Simulation summary

Zn23TiSe24 (P3m1), (11-20) surface by DFT-r2SCAN -> r²SCAN adsorption energy E_ads of molecularly adsorbed CH4 -0.36 eV
InPt2Th2(201) slab (P4/mbm, No. 127) by DFT-r2SCAN -> r²SCAN adsorption energy E_ads of molecularly adsorbed CH4 -0.21 eV
Ga2Ir2La(112) slab (P4/nmm, No. 129) by DFT-r2SCAN -> r²SCAN adsorption energy E_ads of molecularly adsorbed CH4 -0.24 eV
Hf2Y(10-11) slab (P6/mmm, No. 191) by DFT-r2SCAN -> r²SCAN adsorption energy E_ads of molecularly adsorbed CH4 -0.17 eV
N3Sr5(010) slab (Cmcm, No. 63) by DFT-r2SCAN -> r²SCAN adsorption energy E_ads of molecularly adsorbed CH4 -0.10 eV
double perovskite La2MgO6Ti(010) slab by DFT-r2SCAN -> r²SCAN adsorption energy E_ads of molecularly adsorbed CH4 -0.21 eV
Sc5Si3 (P63/mcm), (0001) surface by DFT-r2SCAN -> r²SCAN adsorption energy E_ads of molecularly adsorbed CH4 -0.36 eV
HfW2O6 (Pnma), (011) surface by DFT-r2SCAN -> r²SCAN adsorption energy E_ads of molecularly adsorbed CH4 -0.31 eV
o-N4Zr3(100) slab by DFT-r2SCAN -> r²SCAN adsorption energy E_ads of molecularly adsorbed CH4 -0.20 eV
Fe2Ta13(110) slab (Pnnm, No. 58) by DFT-r2SCAN -> r²SCAN adsorption energy E_ads of molecularly adsorbed CH4 -0.29 eV